Computed values

[GGA-PBEsol] AuBaIn₂Si (space group No. 107), neutral Si-on-Au antisite, 25-atom cell, from the pure elements: formation energy = 1.3 eV
[LDA] Al₆Ga₂Sr (space group No. 123), neutral Ga-site vacancy, 36-atom cell, from the pure elements (remark: doubtful: it includes the strain energy of another functional's geometry): formation energy = 0.9 eV
[OFR2] C₂Ga₂Mo₃V (space group No. 156), neutral Ga-on-vanadium antisite, 32-atom cell, from the pure elements (remark: doubtful: it includes the strain energy of another functional's geometry): formation energy = 2.7 eV
[r2SCAN+SOC] Ti4MoIr3 (space group I4/mmm), neutral Ti vacancy, 32-atom cell, from the pure elements (remark: doubtful: it includes the strain energy of another functional's geometry): formation energy = 3.1 eV
[GGA-PBEsol] Sn₃Sr₅ (space group No. 69), neutral Sr-site vacancy (5-fold site), 32-atom cell, Sn-rich (remark: doubtful): formation energy = 1.4 eV
[r²SCAN] Pt5Ag (space group P4/mmm), neutral Pt vacancy (site 1 of 3), 24-atom cell, Pt-rich: formation energy = 0.4 eV
[r²SCAN] Co₂ZnZr (space group No. 123), neutral Zr-on-Zn antisite, 32-atom cell, from the pure elements: formation energy = 0.3 eV
[r2SCAN+SOC] Hf₂MoPd (space group No. 225), neutral Pd-on-Mo antisite, 32-atom cell, from the pure elements (remark: doubtful: it includes the strain energy of another functional's geometry): formation energy = -0.9 eV
[LDA] IrSb₂Zr₆ (space group No. 157), neutral Sb-site vacancy, 27-atom cell, from the pure elements (remark: doubtful: it includes the strain energy of another functional's geometry): formation energy = 4.8 eV
[PET-OMAD-S (machine-learned potential)] As₃Au₅Ba₂ (space group No. 115), neutral Au-site vacancy (site 4 of 4), 30-atom cell, from the pure elements: formation energy = 0.5 eV
[TM] Nb₂Se₂Te₄W (space group No. 156), neutral W-on-Te antisite (site 3 of 4), 36-atom cell, from the pure elements (remark: doubtful: it includes the strain energy of another functional's geometry): formation energy = 3.8 eV
[r²SCAN] Sc3ZrO (space group Cm), neutral O vacancy (next to 6 Sc), 30-atom cell, from the pure elements: formation energy = 6.3 eV